DFT results

- MoO2Cl2 adsorbed on W(110)-(2×1)-O with 0.5 ML O in threefold hollows, coverage 0.88 per nm², intact: vdW-DF2 (remark: not checked against measurements; partly dissociated, with a bond stretched by over 18%; at best metastable, as a reacted form is lower in r2SCAN+rVV10) E_ads (negative for stable adsorption) -1.48 eV
- Cl/NH-terminated β-Si3N4(0001) (6.0 Cl nm⁻², 6.0 NH nm⁻²), (dimethylamino)trimethylsilane adsorbed, 1.50 nm² cell, gas at 10 Pa: transition-state theory on optB88-vdW//r2SCAN+rVV10 (remark: not checked against measurements) log10(θ) at adsorption-desorption equilibrium for the intact molecule, 250 °C, reactions ignored -7.6
- gas-phase dissociative electron attachment e⁻ + (SiMeCl2)2 → CH3SiCl2SiCl2⁻ + CH3, parent molecule: 1,1,2,2-tetrachloro-1,2-dimethyldisilane: B2GP-PLYP-D3(BJ)//ωB97X-D3(BJ) (remark: not checked against measurements) thermochemical onset at 0 K 0.95 eV
- clean (100) surface of TiN, reaction WF6 → WF5* + F* at a full inhibitor layer of bis(dimethylamino)dimethylsilane (bound by SiMe2(NMe2)2 → SiC4H12N* + C2H6N*; 1.1 per nm²), less one molecule per cell,, 1.78 nm² cell, gas at 10 Pa: transition-state theory on r2SCAN+rVV10 (remark: not checked against measurements; its electronic state is in doubt; with estimated vibrations) log10 of net reaction events per site per second at 250 °C, disregarding competing reactions 4.1, log10 of net reaction events per site per second at 400 °C, disregarding competing reactions 4.1, log10 of net reaction events per site per second at 550 °C, disregarding competing reactions 4.0
- w-AlN, Si on the Al site next to Mg on the Al site (Si_Al–Mg_Al), in its lowest form at each charge: HSEsol (remark: not checked against measurements) lowest principal elastic dipole moment at charge 0 (positive sign: defect expands the lattice) 0.5 eV, middle principal value of the elastic dipole tensor Pij at q = 0 (positive = expands the crystal) 1.1 eV, highest principal component of the elastic dipole tensor, P_max (charge state 0, positive for expansion of the host) 2.5 eV
- the gas-phase dissociation GeF2(NH2) → GeF2 + NH2: B2GP-PLYP-D3(BJ)//ωB97X-D3(BJ) (remark: not checked against measurements) ΔE_diss(0 K) 1.36 eV
- gas-phase ion-pair formation e⁻ + SiCl3(OSiMe3) → SiCl3⁻ + OSiMe3⁺ (rearranged) + e⁻: r2SCAN-D4//ωB97X-D3(BJ) (remark: not checked against measurements) thermochemical onset at 0 K 8.99 eV
- wurtzite GaN with Ca on 25% of the cation sites and Hf on 25% of the cation sites, stress-free, one quasi-random Ga24Ca12Hf12N48 cell: r2SCAN+rVV10 V/N_cation 27.23 Å³, lattice parameter ratio c/a 1.531, average internal parameter u 0.3942
- tetragonal (P42/nmc) phase of HfO2 doped with Sr on 9.38% of cation sites, with 4.69% of the O sites vacant for charge compensation, stress-free, one quasi-random Hf29Sr3O61 cell: HSE06 hybrid DFT (remark: the same calculation in r2SCAN+rVV10 missed its lab check; the tetragonal cell is distorted, and is tetragonal only on average) orientationally averaged static dielectric constant, clamped cell 27.0, lowest principal static κ at fixed strain 22.2, median principal value of the static relative permittivity tensor, constant strain 26.2, largest principal static relative permittivity ε^S 32.5
- gas-phase dissociation Ni(OH)(Me-amd)⁺ → Ni(OH) + Me-amd⁺ (rearranged), Me-amd: N,N'-dimethylacetamidinato: ωB97M-V//ωB97X-D3(BJ) (remark: not checked against measurements; a ground state's spin is unsure) E_diss at 0 K 4.31 eV
- zincite (ZnO), Pd interstitial (Pd_i), in the growth that favours it most, with chemical potentials relative to the elements of 0 eV for Pd: r2SCAN with HSE06 band edges (remark: a lower state may be missing; not checked against measurements) energy of formation for net charge +2 with the electron chemical potential at the VBM 1.35 eV, energy of formation for net charge +1 with the electron chemical potential at the VBM 2.29 eV, energy of formation for net charge 0 with the electron chemical potential at the VBM 3.93 eV, formation energy for EF in the middle of the band gap 3.57 eV
- Ir(EtCp)(CO) adsorbed on Ir(111): rev-vdW-DF2 shortest Ir-Ir bond length at the adsorbate/surface interface 2.59 Å, shortest C–Ir bond length between adsorbate and surface 1.96 Å, longest C-C bond length in the adsorbate 1.52 Å, longest Ir–C bond in the adsorbed species 2.27 Å, C–O bond distance in the adsorbate 1.18 Å
- amorphous phase of In-Ga-Zn-O with 2:1:1 cation stoichiometry, Zn atom (bonded to 4 O at 1.97 to 2.04 Å), defect-free, quenched sample 3: LAK on r2SCAN geometries (remark: such values missed their lab check; a learned potential made the glass) ⁶⁷Zn quadrupolar coupling constant C_Q 18.6 MHz
- superlattice of alternating rutile TiO2 and HfO2 layers in the (100) orientation, 2 and 1 cation planes in turn, stress-free, space group Pnn2, the ideal rutile cell's axes: r2SCAN+rVV10 (remark: this method missed its lab check; the rutile cell can't hold a distortion that may lower it; the cell is polar, so this may be a frozen ferroelectric's response; undoped rutile TiO2 comes out much too soft) wavenumber of the soft transverse optical phonon polarised along a 183 cm-1, soft-mode wavenumber along b 162 cm-1, soft phonon frequency for polarization along c 110 cm-1, Δε_soft/ε_ion along a 0.62, soft-mode fraction of the ionic dielectric tensor component ε_ion,bb 0.21, soft-mode share of the c-axis lattice permittivity 0.21
- freestanding (111)-oriented monoclinic Hf0.5Zr0.5O2 (P21/c) thin film with a thickness of 5 cation layers, Hf and Zr in alternate planes, with 1 H2O taken up on each face per 49 Å² cell: r2SCAN+rVV10 (remark: not checked against measurements) total energy referenced to the bulk monoclinic (P21/c) crystal and isolated H2O molecules at T = 0 K 321.8 meV per cation
- the gas-phase dissociative electron attachment e⁻ + Mo(NtBu)2(NH2) → Mo(NtBu)2⁻ + NH2: r2SCAN-D4//ωB97X-D3(BJ) (remark: not checked against measurements) thermochemical onset at 0 K 2.69 eV
- the reaction Co(acac)2(g) + 2 SiH4(g) → CoSi2(s) + 2 CH2CCHCCH(g) + 3 H2(g) + 4 H2O(g), acac: acetylacetonate: ωB97M(2) with measured sublimation enthalpies and rev-vdW-DF2's formation energy of the solid (remark: the same calculation in ωB97M-V missed its lab check) 298 K reaction enthalpy 5.51 eV
- amorphous In-Ga-Zn oxide (In:Ga:Zn = 2:1:2), O atom (bonded to 2 Ga and 1 Zn; 2.79 Å from the defect) at an O vacancy holding one H (charge -1; as H on metal; the missing O was bonded to 1 In, 1 Ga and 2 Zn; nearest metals Ga at 1.5 Å, In at 1.9 Å, Zn at 2.2 Å, In at 3.0 Å and In at 3.6 Å): r2SCAN meta-GGA (remark: not checked against measurements; a learned potential made the glass; metals trap two of the electrons, and in HSE06 such forms are almost never as stable as charge +1; without the cell's charged background, about 0.2 eV higher per unit of positive charge; with the core hole its sign may differ) ΔEB(O 1s, initial state) with respect to the pristine-film O average 0.17 eV, initial-state O 1s core-level binding energy shift relative to the same atom in the defect-free structure -0.07 eV
- Si(100)-(2×1), with one H on each dimer atom, band of the rock of CH3 bonded to C (mixed with the C-C stretch of CH3 bonded to C; rock of CH3 bonded to N; the 2nd highest in wavenumber of 4 such; 4 modes per cell) at the reacting site after the step Si-H* + Hf(NEtMe)4 → Si-Hf(NEtMe)3* + HNEtMe, 1.2 nm² cell: DFT (PBEsol) (remark: the product may have lower forms) intensity-weighted mean harmonic frequency 1046 cm-1
- the gas-phase dissociative electron attachment e⁻ + GeCl3(OSiH3) → GeCl3⁻ + SiH3O: B2GP-PLYP-D3(BJ)//ωB97X-D3(BJ) (remark: not checked against measurements) thermochemical onset at 0 K 0.64 eV
- dissociation of MoF3* into MoF2* and F* on Si-terminated hexagonal MoSi2(10-11): rev-vdW-DF2 (remark: this method puts whole depositions too far uphill; the surface itself rearranges; a bond is so stretched that an adsorbate may be little more than its pieces) reaction energy E_rxn, non-interacting separate adsorbates -0.39 eV
- tetragonal (P42/nmc) phase of Hf0.5Zr0.5O2 doped with Gd on 6.25% of cation sites, with 1.56% of the O sites vacant for charge compensation, clamped to the polar phase's (111) plane at -1% biaxial strain, in its own lowest orientation, one quasi-random Hf15Zr15Gd2O63 cell: DFT-LDA (remark: not checked against measurements) ε∞ (mean) 5.35
- the aqueous cleavage of the Si-Cl bond of Si(SiH3)3-Cl (a cluster model of silicon after a halogen's etch) by water (helped by F⁻), 3 further explicit waters, etchant at 1 mol/L, direct path with no adduct: LC-ωPBE-D3(BJ)/SMD//B3LYP-D4 (remark: this method missed its lab check; the change with temperature is unreliable; rough, as its top isn't a saddle) decadic logarithm of the Eyring–Polanyi rate per bond in s⁻¹ at 80 °C with etchant at 1 mol dm⁻³ 4.7
- a-HfO2 surface, F surface density 6.7 nm⁻², reaction Hf(CH3)4* → Hf vacancy + Hf(CH3)4(g) at a top Hf atom (originally bonded to 5 F and 1 O), 1.19 nm² cell: r2SCAN+rVV10 (remark: not checked against measurements; a state may be metastable; one patch of a glass that a learned potential made; the surface is metastable, as it has a lower form) desorption energy of the etching product 2.92 eV
- an extra Ga atom in hydrogenated amorphous silicon, with 10% H, charge +1, mean over cells: r2SCAN meta-GGA (remark: a learned potential made the glass; a saddle is unconfirmed) total spin moment at the transition state (TS) of the hop 0 Bohr magnetons, nearest-neighbor distance of Ga at the transition state of migration 2.25 Å, strain energy of the glass at the transition state of migration 0.77 eV
- P adlayer on CsCl-type RuSi (110) with a mixed Ru–Si termination, 0.97 nm² cell: rev-vdW-DF2 work function at an adsorbate density of 8.2 nm⁻² 5.25 eV, mean net charge per adsorbate from Bader analysis, coverage 8.2 per nm² -0.39 e, work function at an adsorbate density of 10.3 nm⁻² 5.18 eV, mean net charge per adsorbate from Bader analysis, coverage 10.3 per nm² -0.39 e, work function at an adsorbate density of 14.4 nm⁻² 4.81 eV, mean net charge per adsorbate from Bader analysis, coverage 14.4 per nm² -0.18 e
- an O vacancy near the interface of SiO2 on 4H-SiC(11-20), 2.2 Å into the amorphous SiO2 from interface 2, at a site bonded to 2 Si: HSE06 hybrid DFT (remark: one site in one model; one charge is only metastable; not converged with the cell's size; this method missed its lab check) (+2/0) charge transition level above the VBM of 4H-SiC -0.35 eV, +2/0 ionization level below the CBM of 4H-SiC 3.48 eV, ε(+2/0) − E_VBM, a-SiO2 1.81 eV, (+2/0) charge transition level below the CBM of amorphous SiO2 5.66 eV
- Ga-P bond breaking by HF(aq) in GaP modeled as a Ga(OH)2(H2O)-PH2 cluster, 6 further explicit waters, etchant at 1 mol/L, a path on which the metal first binds the new group: r2SCAN-D4/SMD//B3LYP-D4 (remark: this method missed its lab check; includes the metal's uptake of water; the metal may hold too few waters) ΔG of the reactant complex vs. separated reactants (25 °C) -29.6 kJ mol⁻¹, first transition-state free energy referenced to the reactants at infinite separation (gallium–fluorine bond formation, 25 °C) -1.6 kJ mol⁻¹, Gibbs energy change at 25 °C from the separated reactants to the first intermediate (bond uncleaved, metal bearing a new group other than water) -37.6 kJ mol⁻¹, Gibbs free energy change from the isolated reactants to the second transition state (involving 2 H transfers) at 25 °C 20.2 kJ mol⁻¹, G_rel of intermediate 2 after coordination of a new non-water ligand to the metal and before bond cleavage (25 °C, reference: separated reactants) -24.0 kJ mol⁻¹, ΔG(separated reactants → product complex) at 25 °C -36.4 kJ mol⁻¹
- NiSi2 (Fm-3m), 0.2 at.% excess Si: PBEsol + transition-state theory with r2SCAN vibrations (remark: the same calculation in r2SCAN missed its lab check on diffusion in compounds; which defect holds an off-stoichiometry is unsure; leaves out a mechanism that could be faster) Arrhenius activation energy of the mass-transport diffusion coefficient of complete formula units (not a tracer coefficient) at 300 °C 2.33 eV, log10 D of whole formula units (D in cm²/s, net transport, not tracer) at 100 °C -32.7, log10 D of whole formula units (D in cm²/s, net transport, not tracer) at 300 °C -21.5, log10 D of whole formula units (D in cm²/s, net transport, not tracer) at 400 °C -18.5
- vacancy-compensated Gd-doped HfO2 (monoclinic, P21/c) with 12.5% Gd on cation sites and 3.12% vacancies on O sites, stress-free, one quasi-random Hf28Gd4O62 cell: HSE06 on r2SCAN+rVV10 geometries (remark: not checked against measurements; 4f levels left out) highest occupied electronic level measured from that of the polar Pca2_1 structure, with energies lined up at the anions -0.01 eV, E_CBM − E_CBM(polar Pca21 phase), aligned at the anions -0.07 eV
- Si-terminated PtSi(011) with adsorbed cyclo[CH2CH2CH2CH2CH2CH2CH2CH] (axes b < a < c): RPBE//rev-vdW-DF2 (remark: the same calculation in rev-vdW-DF2 missed its lab check) formation energy relative to CH4(g) and H2(g) 6.84 eV
- vacant O site near the boundary between non-crystalline HfO2 and non-crystalline InGa3Zn2O8, 0.7 Å into the amorphous InGa3Zn2O8 from interface 2: HISS (remark: one site in one model; one charge is only metastable; the glass itself may hold the carrier; a lower structure may be missing; the same calculation in HSE06 missed its lab check) ε(+2/+1) − E_VBM, a-InGa3Zn2O8 4.65 eV, ε(+2/0) − E_VBM, a-InGa3Zn2O8 3.92 eV